Simulation summary

As1 Co1 In1 (space group Pmn2₁, no. 31) was studied in r²SCAN, where its field gradient Vzz (Co) equals 0.94 ×10²¹ V/m², its field gradient's asymmetry (Co) equals 0.34, its quadrupole coupling size (Co) equals 9.50 MHz, its highest NQR line (Co) equals 2.01 MHz, its field gradient Vzz (In) equals -25.7 ×10²¹ V/m² and its field gradient's asymmetry (In) equals 0.99.

Pt1 Rh1 Sr2 (space group Amm2, no. 38) was studied in r²SCAN (remark: metallic, and in good metals electrons carry most of the heat), where its bulk over shear modulus equals 2.41, its longitudinal sound speed equals 3.28 km/s, its transverse sound speed equals 1.70 km/s, its mean sound speed equals 1.90 km/s, its Debye temperature equals 187 K and its minimum lattice thermal conductivity equals 0.41 W/(m K).

Within r²SCAN, Ra2AcNbO6 (space group C2/m) is found to have a mean Bader charge (Ra) of 1.61 e, a mean Bader charge (Ac) of 2.21 e, a mean Bader charge (Nb) of 2.87 e and a mean Bader charge (O) of -1.39 e.

Within HSE, Co1 F6 Mg1 Ni1 (space group P-31c, no. 163) is found to have a calculated band gap of 5.22 eV.

Within r²SCAN, C1 Mn3 P1 (space group Cmcm, no. 63) is found to have an interband ε2 (3 eV) of 15 and an interband ε2 (5 eV) of 9.4.

Within r²SCAN, Ge1 In1 Mg2 (space group P2₁/m, no. 11) is found to have an elastic constant (C44) of 27.5 GPa, an elastic constant (C55) of 25.7 GPa, an elastic constant (C66) of 20.2 GPa, an elastic constant (C15) of 1.0 GPa, an elastic constant (C25) of 2.4 GPa and an elastic constant (C35) of 1.6 GPa.

F1 K2 O1 Rb1 (space group P2₁/m, no. 11) was studied in HSE, where its calculated least direct gap equals 2.61 eV and its calculated band gap with spin-orbit coupling equals 2.61 eV.

Within r²SCAN, MoMn4Zn (space group F-43m) is found to have a plasma frequency of 2.60 eV, a rms Fermi velocity of 2.13 ×10⁵ m/s and a resistivity times mean free path of 17.0 ×10⁻¹⁶ Ω m².

Co6 Pd1 Y12 (space group Im-3, no. 204) was studied in r²SCAN, where its magnetisation equals 0.008 T and its spin polarisation at Fermi level equals -30 %.

K2Ge3Br8 (space group C2/m) was studied in r²SCAN+rVV10 shifted to the HSE06 gap, where its refractive index at 589 nm (at 8° from a) equals 2.15, its refractive index at 589 nm (along b) equals 2.20 and its refractive index at 589 nm (nearly perpendicular to the ab plane) equals 2.21.

Within r²SCAN, Ir1 S6 Ti3 (space group R-3, no. 148) is found to have a volume of 17.1 Å³ per atom.

Within r²SCAN+U, Eu1 O3 U1 (space group Pnma, no. 62) is found to have an energy above hull of 29 meV/atom and a density of 9.17 g/cm³.